Calculated properties

wurtzite SiGe [#186] was studied in MACE-MPA-0 (machine-learned potential), where its arithmetic mean of the Voigt and Reuss shear moduli equals 46.44 GPa, its modulus of elasticity (Hill average) equals 116.0 GPa and its relative energy vs. the P3m1 polymorph equals 5.45 meV atom⁻¹.
Within SevenNet-l3i5 (machine-learned potential), InAlZnO4 [#160] is found to have a wavenumber of the lowest-lying optical phonon at the Brillouin zone centre (negative if imaginary) of 90.75 cm-1.
A two-dimensional structure of Ga2SeS was studied in DFT-HSE06 (remark: doubtful), where its CBM depth below vacuum equals 3.75 eV.
Within DFT-PBEsol, ZrW3Si4 [#25] (on the lattice of ZrTi3Si4) is found to have a mean nearest-neighbour distance of 2.610 Å and a mean first-shell distance at the W site of 2.770 Å.
Hf3ZrO8 [P-4m2] (-2% biaxial strain in the (001) plane) was studied in PET-OMat-S (machine-learned potential), where its volume equals 11.0 Å^3/atom.
Within rigid-ion Morse (force field), CoNi3O4 [Cmmm] (+3% uniaxial strain along [001]) is found to have an E(ε) − E(0) of 6.766 meV atom⁻¹ and a uniaxial stress (tension positive) of 7.624 GPa.
Within r2SCAN+D4, TlNa2AgO2 [#107] is found to have a volume of 17.2 Å^3/atom.
Within CHGNet 0.3.0 (machine-learned potential), CdZnSe2 [R3m] is found to have a volume of 26.6 Å^3/atom.
Within DFT-PBE, a two-dimensional structure of As4P3Br3 is found to have a cell length a of 3.650 Å, a unit cell dimension b of 24.69 Å, a mean nearest-neighbour distance of 2.506 Å, a vertical distance between the top and bottom atoms of 4.263 Å, a shortest Br nearest-neighbour distance of 2.662 Å and a longest Br–neighbour distance in the first coordination sphere of 2.825 Å.
Within MACE-MPA-0 (machine-learned potential), YTe [P-6m2] (+0.75% biaxial strain in the (0001) plane) (remark: without LO-TO splitting) is found to have a highest Γ-point phonon frequency of 141 cm-1.
Within DFT-PBE, Li6F5Br [P2/m] is found to have a cell length a of 6.160 Å, a unit cell dimension b of 3.047 Å, a cell length c of 7.305 Å, a ρ_calc of 2.645 g/cm³, a mean nearest-neighbour distance of 2.010 Å and a ∠(a, c) of the conventional cell of 97.39 °.
InGaAsSb [#156] was studied in DFT (LDA) (remark: without LO-TO splitting), where its highest Γ-point phonon frequency equals 227 cm-1.